Computed values

Calculations on Li$_6$O$_2$ClBr (P4/mmm, no. 123) (+2% (001) biaxial strain, out-of-plane dimension fixed) with DFT (PBEsol) (remark: doubtful) yield a mean electron mass of 0.43 electron masses.
With SevenNet-l3i5+D3(BJ) (machine-learned potential), we obtain for Pb$_2$AlTaO$_6$ (P4/mmm, no. 123) an energy of formation of -2.27 eV per atom.
Calculations on Lu$_2$Sc$_2$Si$_3$ (P$\bar{6}$m2, no. 187) with DFT (PBEsol) yield a density of states within about 0.2 eV of the Fermi level of 0.753 states/eV per atom.
Calculations on InTe (R3m) with DFT-LDA yield an energy of formation of -0.28 eV per atom. Experiment gives InTe (I4/mcm) a formation enthalpy of -0.373 eV/atom (298 K).